Simulation summary

- chalcopyrite AgInS2 (space group I-42d, no. 122): PET-MAD-S 1.6 (machine-learned potential) bulk modulus K 54 GPa [measured: bulk modulus = 54.1 GPa (chalcopyrite)]
- La8GeTe4S3 (space group R-3m, no. 166), neutral La vacancy (next to 1 Ge, 2 S and 3 Te), vs. pure elements, 32 atoms/cell: r2SCAN E_form 2.86 eV
- Al7As6Sb (space group R3m), neutral Al vacancy (site 2 of 7), 42-atom cell, from the pure elements: PBEsol E_form 2.48 eV
- Cd4Zn3SeTe6 (space group R3m, no. 160), neutral Te on the Cd site (site 1 of 4), vs. pure elements, 42 atoms/cell: LDA (remark: doubtful: it includes the strain energy of another functional's geometry) E_form 2.20 eV
- BaSrMgPd (space group R3m, no. 160), (11-20) face, 11.4 Å thick film: PBEsol DOS within ~0.2 eV of EF 0.661 states/eV per atom
- PbO2 (space group Pnma, no. 62): BEEF-vdW DOS within ~0.4 eV of EF 0.586 states/eV per atom
- BaSr2Si3O9 (space group R3m, no. 160): r²SCANh (remark: doubtful: it includes the strain energy of another functional's geometry) formation energy referenced to the R-3m phases of BaSiO3 and SrSiO3 13.06 meV atom⁻¹
- Ba2SrV2O8 (space group R-3m, no. 166), neutral vanadium vacancy, vs. pure elements, 26 atoms/cell: HSE06 (remark: doubtful: it includes the strain energy of another functional's geometry) E_form 14.40 eV
- Mn3Fe3Co2Ni2 (space group P4mm), Cu substituting for Ni (site 1 of 2), 12.5% Cu: PBEsol (remark: doubtful) DOS within ~0.4 eV of EF 1.327 states/eV per atom, electron spin polarization in an energy window around EF 11.18 %, net spin magnetic moment per cell 32.89 Bohr magnetons, maximum site-projected spin moment 2.245 Bohr magnetons
- NaTbSe2 (space group R-3m, no. 166), (11-20) face, 8.2 Å thick film: PBEsol conduction band minimum below the vacuum level 4.12 eV
- TiTaMoIr, film with its surfaces parallel to the (110) planes, thickness of about 9 Å, with substitution of the outermost Ir by Rh: PBEsol calculated band gap Eg 0.00 eV
- AgNO3 (space group R-3c, no. 167), neutral O vacancy, vs. pure elements, 30 atoms/cell: HSE06 E_form 1.22 eV